DFT results

Task: estimate the r2SCAN meta-GGA result for O interstitial in an amorphous In-Ga mixed oxide (In:Ga = 1:2 by moles of metal) (averaged over sites, Fermi level at EC, chemical potential from ½O2) (remark: a learned potential made the glass; not checked against measurements, and a related check on crystals missed).
Answer: formation energy (charge 0) 0.88 eV and formation energy (charge -2) -1.23 eV

Task: estimate the PBE0-D3(BJ)//ωB97X-D3(BJ) result for the gas-phase dissociation AuMe3(PMe3) → AuMe3 + PMe3 (remark: not checked against measurements).
Answer: bond dissociation energy at 0 K 1.91 eV

Task: estimate the DD-r²SCAN result for Nb(Hf)–V(O) in monoclinic HfO2 (on O bonded to 3 Hf at 2.08 Å on average, magnetization 0 μB per cell at charge +3 and 1 μB per cell at charge +2) (remark: the pair isn't bound at some charges).
Answer: transition level above valence band (+3/+2) 3.44 eV and transition level below conduction band (+3/+2) 3.14 eV

Q: What does r2SCAN meta-GGA give for an In atom (bonded to 4 O and 1 H; to 6 O without the defect; 1.81 Å from the defect) at an O vacancy holding one H (charge -1; as H on metal; the missing O was bonded to 1 In, 1 Ga and 1 Zn; nearest metals In at 2.0 Å, Zn at 2.1 Å, Ga at 2.6 Å, Ga at 3.2 Å and Zn at 3.5 Å) in amorphous In-Ga-Zn oxide (In:Ga:Zn = 1:2:1) (remark: such values missed their lab check, which had only other elements; a learned potential made the glass; metals trap two of the electrons, and in HSE06 such forms are almost never as stable as charge +1; includes a lasting rearrangement of the glass)?
A: The quadrupole coupling C_Q of ¹¹⁵In is 213 MHz and the field-gradient asymmetry η is 0.30.

Task: estimate the ωB97X-D3(BJ) result for gaseous WH2F⁻ (quintet, anion of: fluorodihydridotungsten).
Answer: Hirshfeld charge on the W atom -0.16 e, Hirshfeld charge on each H atom -0.23 e, Hirshfeld charge on the F atom -0.38 e, Hirshfeld spin population on the W atom 3.76, Hirshfeld spin population on each H atom 0.08 and Hirshfeld spin population on the F atom 0.08

Q: What does CCSD(T)//ωB97X-D3(BJ) give for the dissociation of an isolated SiBrI2 molecule into SiI2 and Br⁻ upon capture of a free electron (remark: not checked against measurements)?
A: The thermochemical threshold energy at 0 K is -1.06 eV.

Task: estimate the rev-vdW-DF2 result for iPrOH adsorbed on bare Ru(0001) (coverage 0.99 per nm², intact) (remark: the same calculation in r2SCAN+rVV10 missed its lab check).
Answer: adsorption energy (negative if bound) -0.91 eV

Q: What does PBEsol + Boltzmann transport with a constant mean free path give for MnP-type MoAs (space group Pnma) (r2SCAN structure, axes b < a < c) (remark: not checked against measurements)?
A: The transverse orbital magnetoresistance Δρ/ρ (averaged over three axes, with field times mean free path at 100 T nm) is 1.2 %, the transverse orbital magnetoresistance Δρ/ρ (averaged over three axes, with field times mean free path at 1000 T nm) is 30 %, the longitudinal orbital magnetoresistance Δρ/ρ (averaged over three axes, with field times mean free path at 100 T nm) is 0.73 % and the longitudinal orbital magnetoresistance Δρ/ρ (averaged over three axes, with field times mean free path at 1000 T nm) is 14 %.

Task: estimate the r²SCAN+rVV10 result for imidazole adsorbed on bare W(110) (molecular adsorption, coverage 0.88 nm⁻²).
Answer: deformation energy of the surface 0.36 eV, deformation energy of the adsorbate 4.28 eV, interaction energy of the deformed adsorbate and surface -7.48 eV and nonlocal dispersion term of the adsorption energy -0.58 eV

Q: What does LAK on r²SCAN geometries give for an O atom (bonded to 1 In and 3 Zn; 3.59 Å from the defect) at an O vacancy (charge +2; the missing O was bonded to 1 In and 3 Zn; nearest metals Zn at 2.4 Å, Zn at 2.4 Å, Zn at 2.4 Å, In at 2.6 Å and Zn at 3.1 Å) in amorphous In-Ga-Zn oxide (In:Ga:Zn = 1:1:4) (remark: such values missed their lab check; a learned potential made the glass; includes a lasting rearrangement of the glass)?
A: The quadrupole coupling C_Q of ¹⁷O is -2.76 MHz.

Q: What does r²SCAN with HSE06 band edges give for Pt(i) in sinoite (Si2ON2) (remark: a lower state may be missing; a further charge may be stable)?
A: The highest stable charge is 2 e.

Q: What does GGA-PBEsol give for wurtzite AlN co-doped with Ca (8.33% of cation sites) and Ti (8.33% of cation sites) (zero pressure, one Al40Ca4Ti4N48 SQS)?
A: The static permittivity perpendicular to c (at fixed strain) is 9.60 and the static permittivity along c (at fixed strain) is 12.18.

Task: estimate the rev-vdW-DF2//r²SCAN+rVV10 result for the etch step (*N)2(*NH)GaCl → the surface without it + GaCl(g) (GaCl leaving; once the site has reacted with 1 HCl) on pristine GaN(10-10) (in-plane cell area of 0.99 nm²) (remark: not checked against measurements; it's only for a move to another site).
Answer: reaction energy (to the adsorbed products, before desorption) 3.19 eV

Q: What does DFT-LDA give for wurtzite-type ZnO with beryllium substituted on 8.33% of the cation sites (zero external stress, random alloy modelled by one Zn44Be4O48 SQS, no domain walls) (remark: not checked against measurements)?
A: The elastic constant C11 is 230 GPa, the elastic constant C12 is 138 GPa, the elastic constant C13 is 123 GPa, the elastic constant C33 is 250 GPa and the elastic constant C44 is 42 GPa.

Task: estimate the ωB97M-V//ωB97X-D3(BJ) result for the gas-phase dissociation SnMeCl3⁺ → SnMeCl2 + Cl⁺ (remark: not checked against measurements).
Answer: dissociation energy at 0 K 6.31 eV

Task: estimate the r2SCAN meta-GGA result for the Σ13 (431)[-111] symmetric tilt grain boundary in CsCl-type RhAl (remark: not checked against measurements).
Answer: grain boundary energy 1.542 J/m² and excess volume per area 0.35 Å